Formula & Space group & Method & Volume per atom [Å3/atom] \\
\hline
CuGa3As2Te2 & P-4m2 & DFT-r2SCAN & 25 \\
ZrTa5Mo6 & Immm, no. 71 & EAM (force field) & 17 \\
Ga5AlN3Sb3 & Cm & MACE-MPA-0 (machine-learned potential) & 19 \\
CaPdIn6 & P4/mmm & PET-OMat-S (machine-learned potential) & 26 \\
GdFeO3-type BiRhO3 & - & MACE-MPA-0 (machine-learned potential) & 13 \\
Y2N & R-3m & DFT-r2SCAN & 21 \\
Sc2Pt2Se7 & Fd-3m, no. 227 & PET-OMat-S (machine-learned potential) & 23 \\
CsLaS2 & R-3m & DFT-PBEsol & 32 \\
Hg3SeTe2 & Cm & DFT-PBEsol & 33 \\
Cs2CdTiO4 & I-4, no. 82 & DFT-r2SCAN & 20 \\
Cr8C5P3 & C2, no. 5 & DFT-r2SCAN & 9 \\
Cs2PdTeSe & Pmc2_1, no. 26 & HISS & 35 \\